First-principles data

* α-cristobalite SiO2(101) with 4.9 single silanols per nm², reaction O-H* + InMe2(dmp) → O-InMe(dmp)* + CH4 (first ligand exchange; dmp = 3-dimethylaminopropyl), 1.63 nm² cell: r2SCAN+rVV10 (remark: charges from the smooth valence density) Bader charge QB (reacting O, TS) -1.51 e, Bader charge QB (reacting H, TS) 0.49 e, Bader charge QB (reacting In, TS) 1.30 e, Bader charge QB (reacting C, TS) -0.38 e